According to PET-OMat-S+D3(BJ) (machine-learned potential), sulfur replacing phosphorus (next to 4 Nb and 2 Ta) in ordered Ta₀.₅Nb₀.₅P (No. 44) (site fraction 1/18) has a substitution energy of -0.38 eV.